Computed values

r2SCAN+U run on Na4Co3Ti2O10 (P-1) finished: formation energy = -2.1 eV/atom
r2SCAN run on Na2MnTiS4 (P2/m) finished: formation energy = -1.4 eV/atom
r2SCAN+U run on CoSb2O6 (P-31m) finished: formation energy = -1.6 eV/atom
r2SCAN+rVV10 run on Rb2NaYBr6 (Fm-3m) finished: formation energy = -2.0 eV/atom
r2SCAN run on Na7Re2N7 (P1) finished: formation energy = -0.4 eV/atom
r2SCAN run on Na2Mg(N3)4 (P2/m) finished: formation energy = 0.0 eV/atom
PBE run on NdSc3(BO3)4 (R32) finished: formation energy = -3.0 eV/atom
r2SCAN+D4 run on C3H2N2Cl12 (P1) finished: formation energy = -0.2 eV/atom
PBE run on CsB2F7 (Pba2) finished: formation energy = -2.9 eV/atom
HSE06 run on KAcS2 (P6_3/mmc) finished: formation energy = -2.1 eV/atom
r2SCAN+D4 run on hexagonal La(OH)3 (P6_3/m) finished: formation energy = -2.1 eV/atom; vs experimental value: formation enthalpy -1408.7 kJ/mol (298 K)
r2SCAN run on Cs7Fe4As4I5 (P4/mmm) finished: formation energy = -1.0 eV/atom
r2SCAN+rVV10 run on Sb2O3 (P21/m) finished: formation energy = -1.4 eV/atom; vs experimental value: Sb4O6 (phase not stated): formation enthalpy -1441 kJ/mol (298.15 K)
r2SCAN+U run on CuNiO(SO4) (C2/c) finished: formation energy = -1.3 eV/atom
r2SCAN run on RbBaGdH6 (P-62m) finished: formation energy = -0.5 eV/atom
HSE06 run on Ca2CuZn2SbAs2 (P63/mmc) finished: formation energy = -0.8 eV/atom